DFT results

shorted FeCAP made of (111)-oriented Pca21 Hf0.5Zr0.5O2 and Ru(0001) electrodes, 6 cation planes thick, ordered alloy, hcp Ru strained to fit the film, abrupt single-domain model, polarization counted from cubic fluorite, with Ta in place of all the outermost cations and 1/2 O added for each outermost cation at its top interface, polarized away from the top interface, planes counted from the interface that the polarization points away from
functional: r2SCAN+rVV10
remark: not checked against measurements
out-of-plane polar cation–anion displacement δz in cation plane 1: -0.03 Å
out-of-plane polar cation–anion displacement δz in cation plane 2: 0.20 Å
out-of-plane polar cation–anion displacement δz in cation plane 3: 0.20 Å
out-of-plane polar cation–anion displacement δz in cation plane 4: 0.20 Å
out-of-plane polar cation–anion displacement δz in cation plane 5: 0.20 Å
out-of-plane polar cation–anion displacement δz in cation plane 6: 0.25 Å